Simulation summary

| Formula | Space group | Case | Theory | Remark | Conduction-band effective mass [m0] | expt. |
|---|---|---|---|---|---|---|
| CdZnGeO₄ | #74 | - | DFT (PBEsol) | - | 0.19 | - |
| KLaZr2O6 | I-42m | +3% biaxial strain in the (100) plane | DFT (PBE) | - | 1.37 | - |
| Ba₂HfPbO₆ | #123 | - | AM05+U | doubtful: the gap is so narrow that the bands may be inverted | 0.16 | - |
| Hf2ZrTiO8 | Amm2 | - | r2SCAN+rVV10 | doubtful | 2.48 | - |
| polar orthorhombic ZrO₂ | - | biaxial ε∥ = +1%, (001) plane | r2SCAN meta-GGA | doubtful | 1.98 | - |
| Cs4BiTaCl12 | R-3m | -1% biaxial strain in the (0001) plane | DFT (PBE) | doubtful: the result may have an error that comes from the set-up or the analysis | 4.76 | - |
| WSeS | - | 2D sheet, uniaxially strained by +2.25% along a shortest lattice vector | LAK | - | 0.31 | - |
| InGa₅Se₄S₂ | #8 | - | PBE+D3 | - | 0.13 | - |
| Al₄Sb₃As | #215 | - | revPBE+D3(BJ) | - | 0.17 | - |
| W₂TeSe₃ | - | 2D sheet | PW91 | - | 0.41 | - |
| Al₂SeS | - | 2D sheet, using the Ga₂SeS cell parameters | DFT-LDA | - | 0.51 | - |
| Ga₂B₂N₃As | #25 | at 3 GPa | r2SCAN+rVV10 | - | 0.25 | - |
| Se | #152 | uniaxial strain ∥ [112̄0]: -2% | r2SCAN+D3(BJ) | doubtful: it relaxed to a cell whose proportions differ from the given one's by over 8% | 0.20 | - |
| Ba₂LaNbO₆ | #25 | - | r2SCAN meta-GGA | - | 1.50 | - |
| LaScO₃ | #167 | - | DFT (PBEsol) | - | 1.06 | - |
| CaZrCSe | P3m1 | - | DFT (PBE) | doubtful | 1.64 | - |
| WMoS₂Se₂ | #187 | uniaxial strain ∥ [11̄00]: +0.5% | GFN1-xTB (tight binding) | doubtful: it relaxed to a cell whose proportions differ from the given one's by over 8% | 0.82 | - |
| ZrSi5C6 | P3m1 | - | DFT-LDA | - | 0.30 | - |
| Al4P3As | Amm2 | - | r2SCAN meta-GGA | - | 0.31 | - |
| wurtzite-derived ZnSiN₂ | - | - | mBJ | - | 0.36 | - |
| SnGeBi2Te5 | P1 | P1 order with 56% unlike pairs | PW91 | doubtful | 0.14 | - |
| SnCdS₂ | - | 2D sheet | DFT (PBEsol) | - | 0.36 | - |
| β-Si₃N₄ | - | biaxial ε∥ = -2.25%, (101̄0) plane | GFN1-xTB (tight binding) | - | 1.22 | Si3N4 (amorphous): electron mass = 0.5 m_e (film, approximate value) |
| Al₃P₂As | #156 | - | revPBE+D3(BJ) | - | 0.32 | - |